Calculations on a Ga atom (neighbours O at 1.83, 1.84 and 1.88 Å; nearest metal Zn at 2.97 Å; 1.6 Å from the defect) with the most spin in its sphere at an O vacancy (charge +1; the missing O was bonded to 2 Ga and 1 Zn; nearest metals Ga at 1.6 Å, Zn at 1.7 Å, Ga at 2.1 Å, Zn at 3.6 Å and Zn at 3.6 Å) in amorphous InGaZnO4 (cooled at 3 K/ps) with HSE06 on r²SCAN geometries (remark: a learned potential made the glass; this form is never the stable one in HSE06) yield a s contribution to the local spin moment in the PAW sphere of 0.080 electrons, a p spin population ρ_p inside the atom's PAW sphere of 0.108 electrons and a d-orbital spin population in the atom's PAW sphere of 0.011 electrons.